Simulation summary

Crystal, Symmetry, System, Functional, Remark, Result, lab value
intermetallic Rh5Ni, No. 123, "+2% strain along [001], no Poisson relaxation", r2SCAN-L, -, DOS within ~0.2 eV of EF 1.580 states/eV per atom; E(ε) − E(0) 5.348 meV atom⁻¹; uniaxial stress σ (positive in tension) 6.587 GPa, -
Cu3O, P-31m, -, optB88-vdW, -, DOS within ~0.4 eV of EF 0.264 states/eV per atom, -
magnesium gold zinc selenide MgAuZn2Se4, No. 121, +1.2% equibiaxial strain in (001), DFT-r2SCAN, without LO-TO splitting, highest optical phonon frequency at Γ 284 cm-1, -
iron(II) oxide, No. 131, -, DFT-HSE06, not the ground state; doubtful: it relaxed to a cell whose proportions differ from the given one's by over 8%, theoretical VBM–CBM gap 1.33 eV, -
AlNbO4, Cmmm, +3% uniaxial strain along [100], DFT-r2SCAN, -, E(ε) − E(0) 16.07 meV atom⁻¹; uniaxial stress σ (positive in tension) 16.66 GPa, -
CaAl2Se4, Cccm, -, DFT-PBEsol, -, direction-averaged optical dielectric constant 6.295; long-wavelength refractive index n∞ averaged over polarisation directions 2.509, -
SnCdAgCuS2Te2, No. 5, -, DFT-HSE06, -, atomic volume 27.3 Å³/atom, -
intermetallic Mg2Sc2Pd, No. 139, -, DFT-PBEsol, -, formation energy from the elements -0.37 eV/atom, -
intermetallic Pd3Cu2Ag, No. 164, -, rSCAN, doubtful: it includes the strain energy of another functional's geometry, mixing energy relative to PdCu and PdAg in the Pm-3m structure 38.80 meV atom⁻¹, -
ordered LiSrP0.5Sb0.5, No. 187, -, PET-OMat-S (machine-learned potential), -, C44 30.68 GPa; νH 0.190; longitudinal sound velocity vl (polycrystalline) 4.517 km/s; polycrystalline shear wave velocity 2.795 km/s; elastic Debye temperature θD 312.4 K, -
ordered CsSr0.5Ca0.5I3, No. 225, -, DFT-HSE06, -, mass density 3.794 g/cm³; average nearest-neighbor distance 3.386 Å; a-axis lattice constant 12.64 Å; average nearest-neighbor distance at the 2-coordinate I site 3.161 Å, -
MgB2GeO6, R-3, -, DFT-PBEsol, -, harmonic average of the effective mass of holes over crystal directions 1.409 m₀; polycrystalline shear modulus in the Voigt-Reuss-Hill approximation 98.18 GPa; VRH-averaged elastic modulus E 244.0 GPa; C11 387.9 GPa; C12 108.7 GPa, -
B5N4As, No. 82, -, HSE12s, -, theoretical Eg (direct) 4.666 eV, -
bismuth tantalate, No. 13, -, DFT-r2SCAN, -, theoretical VBM–CBM gap 3.13 eV, BiTaO4 (phase not stated): band gap = 2.7 eV
AgGaSn, Fmmm, on the lattice of CuGaSn, DFT-HSE06, -, DOS within ~0.2 eV of EF 0.328 states/eV per atom, -
hafnium vanadium iridium oxide Hf2VIrO8, No. 35, -, DFT-r2SCAN, -, mass density 8.864 g/cm³; average nearest-neighbor distance 1.939 Å; a-axis lattice constant 6.642 Å; unit-cell edge length b 6.688 Å; unit-cell parameter c 6.142 Å; average nearest-neighbor distance at the 6-coordinate V site 1.906 Å, -
Tl3Sr2BaS3Cl3, No. 8, -1% equibiaxial strain in (001), DFT-r2SCAN, -, a-axis lattice constant 7.471 Å; unit-cell edge length b 12.94 Å; unit-cell parameter c 8.329 Å; mass density 4.878 g/cm³; average nearest-neighbor distance 2.979 Å; shortest Sr–neighbor distance in the first coordination shell 2.936 Å, -
Hf2CCd, No. 160, -, DFT-r2SCAN, -, electrical resistivity at 300 K 28.6 uOhm cm, -
RhLaAsO, No. 129, -, DFT-PBEsol, -, C33 117.0 GPa; C44 51.23 GPa; νH 0.296; longitudinal sound velocity vl (polycrystalline) 4.606 km/s; polycrystalline shear wave velocity 2.481 km/s; elastic Debye temperature θD 316.9 K, -
rhombohedral scandium fluoride, No. 167, -, sX-LDA, -, theoretical VBM–CBM gap 9.42 eV, -
ordered Sc0.25In0.25Ga0.5N, No. 156, -, PET-OMat-S (machine-learned potential), -, atomic volume 13.6 Å³/atom, -
tetragonal germanium dioxide, -, [001]–[110] shear strain: +2.25%, DFT-PBEsol, -, E(ε) − E(0) 2.067 meV atom⁻¹; shear stress σs 3.276 GPa, -
β-cristobalite silica, No. 122, [110] axis strained uniaxially by +2%, DFT-r2SCAN, -, a-axis lattice constant 5.025 Å; unit-cell parameter c 7.296 Å; mass density 2.167 g/cm³; average nearest-neighbor distance 1.612 Å; shortest Si–neighbor distance in the first coordination shell 1.612 Å; maximum first-shell bond length around silicon 1.613 Å, "unstrained SiO2 (hexagonal quartz-like): density = 2.65 g/cm³; unstrained SiO2 (β-cristobalite, I-42d): a = 5.07, c = 7.17 Å"
potassium sodium copper oxide KNa2CuO2, No. 107, -, DFT-PBEsol, -, atomic volume 16.8 Å³/atom, -